Computed values

Task: estimate the HSE06 result for the magnesium-boron pair (Mg_Ga–B_Ga) in wurtzite gallium nitride [P6_3mc] (charge 0, spin 1/2, about C1 symmetry, nucleus: Ga with 4 N at 1.93 to 1.96 Å, 3.5 Å from the atom with the most spin).
Answer: quadrupole coupling eQVzz/h of ⁶⁹Ga 3.89 MHz, field-gradient asymmetry η 0.59, net spin on the atom (in its Voronoi cell) -0.002 electrons, net s spin on the atom (in its PAW sphere) -0.001 electrons and net p spin on the atom (in its PAW sphere) -0.001 electrons